Simulation summary

According to r2SCAN meta-GGA, HgZn4SSe4 (Cm) has a lattice constant a of 6.968 Å, a lattice constant b of 12.07 Å and a lattice constant c of 16.79 Å. According to DFT (PBEsol), Ir3Pt intermetallic (P4/mmm) has a density of states within about 0.4 eV of the Fermi level of 1.041 states/eV per atom. At the r2SCAN meta-GGA level, Zn6S2TeSe3 (P1) shows a mean electron effective mass of 0.14 m_e. According to DFT (PBEsol), a neutral Sr interstitial in SrPtAl2Si (I4mm) (25-atom cell, from the pure elements) has a formation energy of 4.77 eV.